Simulation summary

[r2SCAN ΔSCF on r2SCAN+rVV10 geometries] hydroxylated α-cristobalite SiO2(101) (single silanols, 4.9 OH/nm²), N atom (in C8H23HfN4; bonded to 2 C and Hf; one of 2 alike) of the adsorbed product of the step O-Hf(NEtMe)3* + Me2NNH2 → O-Hf(NEtMe)2(NHNMe2)* + HNEtMe (earlier: Hf(NEtMe)4 binds at O-H and loses NEtMe as HNEtMe), coverage 0.61 per nm² (remark: its lab check passed, but had no case like this; the product may have lower forms): N 1s XPS peak position on a binding-energy scale zeroed at the adsorbate-free surface's vacuum level and calibrated with one measured line = 402.61 eV
[r2SCAN ΔSCF on r2SCAN+rVV10 geometries] bare RuAl(110), N atom (in C6H15NSi; bonded to 2 C and Si) of reacted SiH3(NiPr2) (split into C6H15NSi (on Al and Ru) and 2 × H (on Ru)), coverage 1.00 per nm² (remark: its lab check passed, but had no case like this; other products may be lower): N 1s BE (vs. EF, one-point calibration to experiment) = 398.23 eV
[HSE06 ΔSCF on r2SCAN+rVV10 geometries] (NH2 + H)/AlN(10-10) (one Al-NH2 bond per top Al, one N-H bond per top N), surface N atom (bonded to 3 Al, and to Al of the adsorbate; 1.7 Å below the adsorbate-free surface's top heavy atom) beside the adsorbed product of the step N-H* + AlMe2(OiPr) → N-AlMe(OiPr)* + CH4, coverage 1.08 per nm² (remark: its lab check passed, but had no case like this; the product may have lower forms): N 1s XPS peak position on a binding-energy scale zeroed at the adsorbate-free surface's vacuum level and calibrated with one measured line = 401.04 eV, ΔEB(N 1s) relative to the substrate line = 0.10 eV
[PBEsol ΔSCF on r2SCAN+rVV10 geometries] β-Si3N4(0001) termination carrying 6.0 NH2 + 6.0 NH per nm², surface N atom (bonded to H and Si, and to Si of the adsorbate; 0.1 Å below the adsorbate-free surface's top heavy atom) beside the adsorbed product of the step N-H* + N-SiH(NMe2)2* → (N)2SiH(NMe2)* + HNMe2 (earlier: SiH(NMe2)3 binds at N-H and loses NMe2 as HNMe2), coverage 0.67 per nm² (remark: its lab check passed, but had no case like this; the product may have lower forms): N 1s XPS peak position on a binding-energy scale zeroed at the adsorbate-free surface's vacuum level and calibrated with one measured line = 401.20 eV, ΔEB(N 1s) relative to the substrate line = 0.65 eV
[PBEsol ΔSCF on r2SCAN+rVV10 geometries] bare Si(100), with buckled dimers (p(2×2)), N atom (bonded to H and 2 C) of intact adsorbed pyrrole, coverage 0.85 per nm²: N 1s XPS peak position on a binding-energy scale zeroed at the adsorbate-free surface's vacuum level and calibrated with one measured line = 403.70 eV
[HSE06 ΔSCF on r2SCAN+rVV10 geometries] amorphous InGaZnO4 with 6.9 OH per nm², N atom (in C6H18N3Ti; bonded to 2 C and Ti, and to Ga of the surface) of the adsorbed product of the step O-H* + Ti(NMe2)4 → O-Ti(NMe2)3* + HNMe2, coverage 0.86 per nm² (remark: its lab check passed, but had no case like this; one small patch, and a learned potential made the glass; the surface is metastable, as it has a lower form; the product may have lower forms): N 1s XPS peak position on a binding-energy scale zeroed at the adsorbate-free surface's vacuum level and calibrated with one measured line = 403.51 eV
[r2SCAN ΔSCF on r2SCAN+rVV10 geometries] Ru(0001), with a quarter layer of O in hcp hollows (2×2), N atom (bonded to 2 C and Hf; one of 2 alike) of intact adsorbed Hf(NMe2)4, coverage 0.99 per nm² (remark: its lab check passed, but had no case like this): N 1s BE (vs. EF, one-point calibration to experiment) = 397.59 eV
[r2SCAN ΔSCF on HSE06 geometries] SiO2/4H-SiC stack with (0001) and (000-1) interfaces, added N atom (bonded to 3 Si at 1.78 to 1.79 Å; 4.0 Å into the 4H-SiC from the interface at the Si face (0001) of 4H-SiC) at a C vacancy with 3 N in place of 3 Si beside it (charge +3; 3.7 Å into the 4H-SiC from the interface at the Si face (0001) of 4H-SiC) in a stack (remark: atoms' shifts narrowly missed their lab check; one small model of the interface; includes a wider rearrangement of the stack; atoms move off their sites): N 1s BE (vs. 4H-SiC VBM, calibrated to one measured line) = 397.17 eV
[r2SCAN ΔSCF on r2SCAN+rVV10 geometries] adsorbate-free (111) surface of CoSi2 with Si/Co/Si as its top three atomic layers, N atom (bonded to 2 H and C, and to Si of the surface) of intact adsorbed MeNH2, coverage 0.91 per nm² (remark: its lab check passed, but had no case like this): N 1s BE (vs. EF, one-point calibration to experiment) = 400.94 eV
[HSE06 ΔSCF on r2SCAN+rVV10 geometries] gaseous tetrakis(dimethylamido)molybdenum (Mo(NMe2)4), N atom (bonded to 2 C and Mo; one of 4 alike), isolated molecule (remark: its lab check passed, but lacked some of these elements): N 1s XPS binding energy on the vacuum scale with single-line experimental calibration = 403.14 eV, ΔEB(N 1s) relative to N bound to 3 H in NH3(g) = -2.38 eV
[PBEsol ΔSCF on r2SCAN+rVV10 geometries] Al2O3(0001) (α phase, clean surface), N atom (bonded to 2 N, and to Al of the surface) of intact adsorbed benzotriazole, coverage 0.73 per nm² (remark: its lab check passed, but had no case like this): N 1s XPS peak position on a binding-energy scale zeroed at the adsorbate-free surface's vacuum level and calibrated with one measured line = 406.39 eV
[HSE06 ΔSCF on r2SCAN+rVV10 geometries] surface-hydroxylated m-HfO2(-111) (2.3 OH_t and 2.3 OH_br per nm²), N atom (bonded to 2 C and Ta; one of 5 alike) of intact adsorbed Ta(NMe2)5, coverage 0.76 per nm² (remark: its lab check passed, but had no case like this; at best metastable, as a reacted form is lower): N 1s XPS peak position on a binding-energy scale zeroed at the adsorbate-free surface's vacuum level and calibrated with one measured line = 402.17 eV
[RPBE ΔSCF on r2SCAN+rVV10 geometries] bare cubic TaN(100), distorted, surface N atom (bonded to 5 Ta, and to Si of the adsorbate; 0.6 Å below the adsorbate-free surface's top heavy atom) beside intact adsorbed SiH4, coverage 0.65 per nm² (remark: its lab check passed, but had no case like this; the thin slab distorts; the surface is metastable, as it has a lower form; the slab is probably too thin, so it may be 0.4 eV off; at best metastable, as a reacted form is lower): N 1s BE (vs. EF, one-point calibration to experiment) = 397.96 eV, ΔEB(N 1s) relative to the substrate line = -0.49 eV
[LAK ΔSCF on r2SCAN geometries] TiN(001)/monoclinic HfO2(010)/TiN(001) capacitor, N atom (bonded to 6 Ti at 2.02 to 2.16 Å; 3.4 Å from the defect's centre; 2.1 Å into the electrode from the electrode's outer plane) at interstitial H (3.1 Å into the electrode from the electrode's outer plane) in a stack (remark: atoms' shifts narrowly missed their lab check; one small model of the interface; the stack has a lower, rebuilt form): N 1s BE (vs. EF, calibrated to one measured line) = 397.15 eV, N 1s XPS chemical shift from the mean line of the electrode interior in the defect-free stack = 0.18 eV
[r2SCAN ΔSCF on r2SCAN+rVV10 geometries] hydroxylated (010) face of beta-Ga2O3 bearing 5.8 terminal and 5.8 bridging OH groups per square nanometer, N atom (in C9H24HfN3; bonded to 2 C and Hf; one of 3 alike) of the adsorbed product of the step O-H* + Hf(NEtMe)4 → O-Hf(NEtMe)3* + HNEtMe, coverage 0.73 per nm² (remark: its lab check passed, but had no case like this; the product may have lower forms): N 1s XPS peak position on a binding-energy scale zeroed at the adsorbate-free surface's vacuum level and calibrated with one measured line = 401.77 eV
[RPBE ΔSCF on r2SCAN+rVV10 geometries] Ir(111) surface with a 1/4 ML (2×2) oxygen overlayer in fcc hollow sites, N atom (bonded to N, and to Ir of the surface) of intact adsorbed N2, coverage 0.98 per nm²: N 1s BE (vs. EF, one-point calibration to experiment) = 400.39 eV
[HSE06 ΔSCF on r2SCAN+rVV10 geometries] hydroxylated (-111) surface of monoclinic ZrO2 with 4.5 bridging OH groups per nm², N atom (in C4H13N2OZr; bonded to 2 C and Zr, and to Zr of the surface) of the adsorbed product of the step O-Zr(NMe2)3* + H2O → O-Zr(NMe2)2(OH)* + HNMe2 (earlier: Zr(NMe2)4 binds at O-H and loses NMe2 as HNMe2), coverage 0.75 per nm² (remark: its lab check passed, but had no case like this; the product may have lower forms): N 1s XPS peak position on a binding-energy scale zeroed at the adsorbate-free surface's vacuum level and calibrated with one measured line = 402.69 eV
[HSE06 ΔSCF on r2SCAN+rVV10 geometries] bare GaN(10-10) surface, N atom (in C2H6N; bonded to 2 C, and to Ga of the surface) of the adsorbed product of the step SiMe3(NMe2) → SiMe3* + NMe2*, coverage 1.01 per nm² (remark: its lab check passed, but had no case like this; the product may have lower forms): N 1s XPS peak position on a binding-energy scale zeroed at the adsorbate-free surface's vacuum level and calibrated with one measured line = 402.23 eV, ΔEB(N 1s) relative to the substrate line = 0.44 eV
[PBEsol ΔSCF on r2SCAN+rVV10 geometries] bare TiN(100) surface, N atom (bonded to 2 C, and to Ti of the surface) of intact adsorbed imidazole, coverage 0.86 per nm² (remark: its lab check passed, but had no case like this; the hole is probably overscreened in this small cell): N 1s BE (vs. EF, one-point calibration to experiment) = 399.99 eV, ΔEB(N 1s) relative to the substrate line = 2.55 eV
[r2SCAN ΔSCF on r2SCAN+rVV10 geometries] Mo(110) surface with a 1/2 ML (2×1) oxygen overlayer in threefold sites, N atom (in C2H6N; bonded to 2 C, and to 2 Mo of the surface) of reacted Hf(NMe2)4 (split into C6H18HfN3 (on Mo and O) and C2H6N (on Mo)), coverage 0.89 per nm² (remark: its lab check passed, but had no case like this; other products may be lower): N 1s BE (vs. EF, one-point calibration to experiment) = 398.22 eV
[PBEsol ΔSCF on r2SCAN geometries] orthorhombic Hf0.5Zr0.5O2 slab between the (111) surfaces of two TiN electrodes, with a further 5.6 O atoms per square nanometre, N atom (bonded to 5 Ti at 2.00 to 2.15 Å; 2.1 Å from the defect's centre; 1.1 Å into the electrode from the electrode's outer plane that the polarization points towards) (the higher in binding energy of 2 such) at a Ti vacancy (in the electrode's outer plane that the polarization points towards) in a stack (remark: atoms' shifts narrowly missed their lab check; one small model of the interface; the oxide has a head-to-head domain wall): N 1s BE (vs. EF, calibrated to one measured line) = 397.17 eV, N 1s XPS chemical shift from the mean line of the electrode interior in the defect-free stack = -0.06 eV, N 1s core-level shift in the initial-state approximation, relative to the average for atoms inside the electrode in the absence of the defect = -0.13 eV, N 1s BE shift due to core-hole screening, relative to the mean line inside the electrode with the defect absent = 0.07 eV
[PBEsol ΔSCF on r2SCAN+rVV10 geometries] bare (001) surface of C54-TiSi2, N atom (bonded to 2 H and N, and to Ti of the surface) of intact adsorbed N2H4, coverage 0.64 per nm² (remark: its lab check passed, but had no case like this; the thin slab distorts; the surface is metastable, as it has a lower form): N 1s BE (vs. EF, one-point calibration to experiment) = 401.07 eV